1. tetragonal ThP2 (space group P4/nmm, No. 129): r²SCAN heat of formation -1.17 eV/atom
2. K3ZnH5 (space group I4/mcm): r2SCAN+rVV10 volumetric mass density 2.07 g/cm³, ΔE vs. competing phases -2 meV/atom, atomisation energy per atom 2.12 eV/atom
3. monoclinic Mn4Na2Cl11 (space group C2/m, No. 12): r2SCAN+U volumetric mass density 2.68 g/cm³, ΔE vs. competing phases 32 meV/atom, density of states at the Fermi level 0.11 per eV per atom
4. tetragonal InCo4Mn2Sb (space group P4/mmm, No. 123), transition: Curie: PBE linear response, mean field linear-response mean-field estimate of the Curie point 1051 K
5. rhombohedral KSi2O4Cl (space group R-3m, No. 166): r2SCAN+rVV10 bulk modulus B 39 GPa
6. chalcopyrite GaAgTe2: r²SCAN heat of formation -0.34 eV/atom; vs measured: formation enthalpy = -0.3633 eV/atom
7. monoclinic LiNaGeS3 (space group Cc, No. 9): r2SCAN+rVV10 heat of formation -0.96 eV/atom
8. trigonal Fe2PbNaO6 (space group P312, No. 149): r²SCAN (remark: the magnetic order is undecided) maximum local magnetic moment 3.89 Bohr magnetons, magnetic polarization J 0.25 T, ferromagnetic stabilization energy relative to the lowest competing magnetic order -15 meV per magnetic atom